## [MoO$_{2}$(C$_{2}$O$_{4}$)$_{2}$]²⁻(aq), distorted octahedral, singlet, ligand bound by 4 carboxyl O; ligand, in any protonation state: oxalate
ωB97M-V/SMD//B3LYP-D4 with no outer waters results
HOMO energy: -10.124 eV
LUMO energy (may be a diffuse state): -0.357 eV
continuum solvation energy: -676.3 kJ/mol
dipole moment (about the center of mass): 7.62 D

## [Fe(C$_{4}$H$_{3}$O$_{6}$)(H$_{2}$O)$_{3}$](aq), octahedral, sextet, ligand bound by 1 alcohol O and 2 carboxyl O, protonated at alcohol O; ligand, in any protonation state: L-tartrate
ωB97M-V/SMD//B3LYP-D4 with no outer waters results
HOMO energy: -9.605 eV
LUMO energy (may be a diffuse state): -1.032 eV
continuum solvation energy: -275.1 kJ/mol
dipole moment: 24.11 D

## [GeCl$_{3}$(OH)$_{2}$]⁻ dissolved in water, triangular bipyramid, multiplicity 1
ωB97M-V/SMD//B3LYP-D4 with no outer waters results
HOMO energy: -10.125 eV
LUMO energy (may be a diffuse state): 0.337 eV
continuum solvation energy: -205.6 kJ/mol
dipole moment (about the center of mass): 1.99 D

## aqueous [Hf(NO3)(OH)3(H2O)3], capped octahedral, singlet, ligand bound by 1 O; ligand, in any protonation state: nitrate
ωB97M-V/SMD//B3LYP-D4 with no outer waters results
HOMO energy: -10.625 eV
LUMO energy (may be a diffuse state): 0.596 eV
continuum solvation energy: -183.4 kJ/mol
dipole moment: 9.92 D

## [VOF$_{2}$(HF)(H$_{2}$O)$_{2}$]+ in aqueous media, geometry: distorted octahedral, multiplicity: 1
ωB97M-V/SMD//B3LYP-D4 with no outer waters results
HOMO energy: -13.140 eV
LUMO energy (may be a diffuse state): -2.193 eV
continuum solvation energy: -386.9 kJ/mol
dipole moment (about the center of mass): 14.00 D

## aqueous-phase [Au(NH$_{3}$)$_{2}$(H$_{2}$O)$_{2}$]3+, square-planar geometry, singlet state
ωB97M-V/SMD//B3LYP-D4 with no outer waters results
HOMO energy: -13.725 eV
LUMO energy (may be a diffuse state): -2.343 eV
continuum solvation energy: -2051.9 kJ/mol
dipole moment (about the center of mass): 0.81 D

## [Fe(CH$_{2}$N$_{5}$)(H$_{2}$O)$_{5}$]+ in aqueous media, octahedral, quintet, ligand bound by 1 ring N; ligand, in any protonation state: 5-aminotetrazolate
ωB97M-V/SMD//B3LYP-D4 with no outer waters results
HOMO energy: -8.708 eV
LUMO energy (may be a diffuse state): 0.477 eV
continuum solvation energy: -361.4 kJ/mol
dipole moment (about the center of mass): 14.14 D

## [Fe(C$_{2}$H$_{2}$O$_{2}$S)(H$_{2}$O)$_{4}$]+ in aqueous media, octahedral, sextet, ligand bound by 1 carboxyl O and 1 thiol S; ligand, in any protonation state: thioglycolate
ωB97M-V/SMD//B3LYP-D4 with no outer waters results
remark: a ligand is largely a radical, so the oxidation state is only formal
HOMO energy: -9.146 eV
LUMO energy (may be a diffuse state): -1.922 eV
continuum solvation energy: -406.5 kJ/mol
dipole moment (about the center of mass): 18.62 D